First-principles data

Q: What does r²SCAN give for silver hafnium telluride (Ag3HfTe4) (P-43m)?
A: The bulk modulus B0 is 15 GPa.

Q: What does r²SCAN give for scheelite ThGeO4?
A: The bulk modulus B0 is 189 GPa.
In the lab, it shows a bulk modulus of 184 GPa (scheelite).

Q: What does r2SCAN+rVV10 give for ScAu2In intermetallic (Fm-3m)?
A: The bulk modulus B0 is 123 GPa.

Q: What does r2SCAN+rVV10 give for gold tin selenide (AuSn3Se2) (I4/mmm)?
A: The bulk modulus B0 is 64 GPa.